| Formula | System | Method | Remark | Result |
|---|---|---|---|---|
| wurtzite ZnO | V_Zn-N_O, charge 0, spin 1/2, about C1 symmetry, nucleus: O with 4 Zn at 1.96 to 2.02 Å, 3.0 Å from the atom with the most spin | r2SCAN on HSE06 geometries | this charge is never the stable one | ¹⁷O C_Q -0.38 MHz; Voronoi spin population of the atom 0.020 electrons |
| P21/c ZrO2 with 6.25% of the cations replaced by Gd, charge-balanced by O vacancies at 1.56% site concentration | epitaxial constraint: polar phase (001), biaxial strain +2%, orientation of lowest energy for this phase, 1 SQS, Zr30Gd2O63 | DFT (LDA) | not checked against measurements; 4f levels left out | calculated band-gap energy (counting any defect levels) 3.57 eV |
| gaseous Ta(SiF2I)I4 | - | ωB97X-D3(BJ) | - | dipole moment μ 1.06 D |
| two-atom system of uncharged Sb and Os in free space | lowest-energy electronic solution found, head-on encounter, energy as E_CM | scalar-relativistic r2SCAN | not checked against measurements | classical turning point at 1000 eV 0.752 Å; classical turning point at 3000 eV 0.554 Å |